DFT-PBEsol run on SrLa2Ag6 (space group P6/mmm) finished: density of states within about 0.4 eV of the Fermi energy = 0.661 states/eV per atom
DFT-HSE06 run on SrInAlTe4 (space group P4/nbm) finished: theoretical bandgap energy = 1.5 eV